{"compound": "gas-phase dissociative ionization e⁻ + SiMe3F → SiMe2F⁺ + CH3 + 2 e⁻", "method": "B2GP-PLYP-D3(BJ)//ωB97X-D3(BJ)", "remark": "not checked against measurements", "thermochemical threshold energy at 0 K [eV]": 10.67}
{"compound": "dissociation of an isolated TaFCl4 molecule into TaFCl3 and Cl⁻ upon capture of a free electron", "method": "B2GP-PLYP-D3(BJ)//ωB97X-D3(BJ)", "remark": "not checked against measurements", "thermochemical threshold energy at 0 K [eV]": 0.42}
{"compound": "reaction WHF(g) + e⁻ → WH⁺(g) + F(g) + 2e⁻", "method": "B2GP-PLYP-D3(BJ)//ωB97X-D3(BJ)", "remark": "not checked against measurements", "thermochemical threshold energy at 0 K [eV]": 13.59}
{"compound": "gas-phase dissociative ionization e⁻ + Zr(NHMe)4 → Zr(NHMe)3⁺ + NHMe + 2 e⁻", "method": "ωB97M-V//ωB97X-D3(BJ)", "remark": "not checked against measurements", "thermochemical threshold energy at 0 K [eV]": 9.29}
{"compound": "SnH2⁻ + C2H4⁺ ion-pair channel of gas-phase SnH2(C2H4) under electron impact", "method": "CCSD(T)//ωB97X-D3(BJ)", "remark": "not checked against measurements", "thermochemical threshold energy at 0 K [eV]": 9.80}
{"compound": "gas-phase dissociative electron attachment e⁻ + Zr(NMe2)(OH)2 → Zr(NMe2)(OH) + OH⁻", "method": "ωB97M-V//ωB97X-D3(BJ)", "remark": "not checked against measurements; a ground state's spin is unsure; spin-contaminated", "thermochemical threshold energy at 0 K [eV]": 3.99}
{"compound": "the gas-phase dissociative ionization e⁻ + AlH2(iPr) → AlH(iPr) + H⁺ + 2 e⁻", "method": "B2GP-PLYP-D3(BJ)//ωB97X-D3(BJ)", "remark": "not checked against measurements", "thermochemical threshold energy at 0 K [eV]": 17.05}
{"compound": "gas-phase dissociative ionization e⁻ + ZnCl(OtBu) → Zn(OtBu)⁺ + Cl + 2 e⁻", "method": "B2GP-PLYP-D3(BJ)//ωB97X-D3(BJ)", "remark": "not checked against measurements", "thermochemical threshold energy at 0 K [eV]": 12.42}
{"compound": "dissociative electron capture by gaseous PtOBr2 to give PtOBr⁻ and atomic bromine", "method": "r2SCAN-D4//ωB97X-D3(BJ)", "remark": "not checked against measurements; a ground state's spin is unsure", "thermochemical threshold energy at 0 K [eV]": -1.38}
{"compound": "gas-phase dissociative electron attachment e⁻ + PMe2(iPr) → PMe2 + iPr⁻", "method": "ωB97M-V//ωB97X-D3(BJ)", "remark": "not checked against measurements", "thermochemical threshold energy at 0 K [eV]": 3.22}
{"compound": "gas-phase dissociative ionization e⁻ + Mo(NtBu)2Br → Mo(NtBu)2⁺ + Br + 2 e⁻", "method": "r2SCAN-D4//ωB97X-D3(BJ)", "remark": "not checked against measurements", "thermochemical threshold energy at 0 K [eV]": 10.37}
{"compound": "gas-phase ion-pair formation e⁻ + ZnMe(OEt) → Zn(OEt)⁻ + CH3⁺ + e⁻", "method": "PBE0-D3(BJ)//ωB97X-D3(BJ)", "remark": "not checked against measurements", "thermochemical threshold energy at 0 K [eV]": 11.49}
{"compound": "gas-phase electron-impact dissociative ionization TiCl2I + e⁻ → I⁺ + TiCl2 + 2e⁻", "method": "ωB97M-V//ωB97X-D3(BJ)", "remark": "not checked against measurements; includes a large, rough spin-orbit shift", "thermochemical threshold energy at 0 K [eV]": 13.13}
{"compound": "gas-phase DEA reaction e⁻ + As2H4 → AsH2⁻ + AsH2", "system": "parent molecule: diarsane", "method": "PBE0-D3(BJ)//ωB97X-D3(BJ)", "remark": "not checked against measurements", "thermochemical threshold energy at 0 K [eV]": 0.91}
{"compound": "dissociation of an isolated TiH3(SH) molecule into TiH2(SH) and H⁻ upon capture of a free electron", "method": "ωB97M-V//ωB97X-D3(BJ)", "remark": "not checked against measurements", "thermochemical threshold energy at 0 K [eV]": 1.47}
{"compound": "dissociative electron capture by gaseous ReCl3 to give ReCl2⁻ and atomic chlorine", "method": "r2SCAN-D4//ωB97X-D3(BJ)", "remark": "not checked against measurements", "thermochemical threshold energy at 0 K [eV]": 1.56}
{"compound": "gas-phase dissociative electron attachment e⁻ + Fe(acac) → Fe⁻ + acac", "system": "acac: acetylacetonato", "method": "r2SCAN-D4//ωB97X-D3(BJ)", "remark": "not checked against measurements; a ground state's spin is unsure", "thermochemical threshold energy at 0 K [eV]": 3.34}
{"compound": "gas-phase dissociative electron attachment e⁻ + GeF4(PMe3) → GeF3(PMe3)⁻ (as loosely held pieces) + F", "method": "B2GP-PLYP-D3(BJ)//ωB97X-D3(BJ)", "remark": "not checked against measurements", "thermochemical threshold energy at 0 K [eV]": 2.03}
{"compound": "electron ionization of gaseous Co(CO)(NO)(OH2) with neutral loss of Co(CO)(NO) to leave H2O⁺ and 2 free electrons", "method": "CCSD(T)//ωB97X-D3(BJ)", "remark": "not checked against measurements; some of this molecule's thresholds have a large triples correction", "thermochemical threshold energy at 0 K [eV]": 13.51}
{"compound": "electron-attachment-induced NH2 loss from gas-phase Ta(NH2)4 giving Ta(NH2)3⁻", "method": "ωB97M-V//ωB97X-D3(BJ)", "remark": "not checked against measurements", "thermochemical threshold energy at 0 K [eV]": 4.08}
{"compound": "gas-phase dissociative ionization e⁻ + MgH(tBu) → Mg(tBu)⁺ + H + 2 e⁻", "method": "PBE0-D3(BJ)//ωB97X-D3(BJ)", "remark": "not checked against measurements", "thermochemical threshold energy at 0 K [eV]": 8.92}
{"compound": "the gas-phase dissociative electron attachment e⁻ + HfCl3(OAc) → HfCl3 + OAc⁻", "method": "B2GP-PLYP-D3(BJ)//ωB97X-D3(BJ)", "remark": "not checked against measurements", "thermochemical threshold energy at 0 K [eV]": 2.58}
{"compound": "gas-phase dissociative electron attachment e⁻ + HfBr(NMe2)3 → Hf(NMe2)3⁻ + Br", "method": "PBE0-D3(BJ)//ωB97X-D3(BJ)", "remark": "not checked against measurements", "thermochemical threshold energy at 0 K [eV]": 4.88}
{"compound": "dissociative electron capture by gaseous CrBr2 to give CrBr⁻ and atomic bromine", "method": "ωB97M-V//ωB97X-D3(BJ)", "remark": "not checked against measurements; a ground state's spin is unsure", "thermochemical threshold energy at 0 K [eV]": 1.94}